First-principles data

With HSE06 hybrid DFT, we obtain for a (101)-oriented surface of Co₃Fe₂Mn (P4/mmm) (10.7 Å slab) a magnetic moment per atom of 2.6 Bohr magnetons per atom.
With DFT (PBEsol), we obtain for the neutral v_Zn defect (next to 6 Al, 4 Ti and 2 Zn) in Al₃Zn₃Ti₂ (Pmmm) (relative to the pure elements, supercell of 32 atoms) an E_form of 1.9 eV.
Calculations on the Sn_Al defect (site 1 of 2) in monocalcium aluminate (CaAl₂O₄) (P2₁/m) (1 in every 8 substituted) with EV93 yield a cell spin magnetic moment of 0.997 Bohr magnetons and a maximum site-projected spin moment of 0.327 Bohr magnetons.
With DFT (PBEsol), we obtain for CuPt₃CaBa (R3m) a bulk modulus K of 116 GPa.
With HSE06 hybrid DFT, we obtain for the (010) surface of TeO2 (Fdd2) (10.6 Å film) an ionisation energy of 6.7 eV.
With r2SCAN+D3(BJ)+SOC, we obtain for Si substituting for Al in Sc6Al2CO (Fm-3m) (1 in 8) a density of states within about 0.4 eV of the Fermi energy of 0.468 states/eV per atom.
With BEEF-vdW, we obtain for the Si_B defect in rubidium tetracyanoborate (RbBC₄N₄) (I4₁/a) (1 in every 4 substituted) (remark: doubtful: it includes the strain energy of another functional's geometry) a substitutional energy of 2.6 eV.
With r2SCAN meta-GGA, we obtain for the (100) surface of Rb2CuTaS4 (Fddd) (6.9 Å film) a workfunction of 3.8 eV.
Calculations on a (110) slab of Na₂KSb (around 8 Å in thickness) with HSE06 hybrid DFT yield an ionisation energy of 3.5 eV.
With r2SCAN+D3(BJ), we obtain for the Br_Te defect (site 2 of 3) in Cd₃Mg₂Se₂Te₃ (Cm) (1 in every 9 substituted) a substitutional energy of 0.6 eV.
With HSE06 hybrid DFT, we obtain for a neutral Ba vacancy in Ba2Pd6GeAs (R-3m) (30-atom cell) a density of states within about 0.4 eV of the Fermi energy of 0.262 states/eV per atom.
Calculations on the neutral Nᵢ defect in TlPt₅P (P4/mmm) (28-atom host supercell) with optPBE-vdW yield a density of states within about 0.4 eV of the Fermi energy of 0.331 states/eV per atom.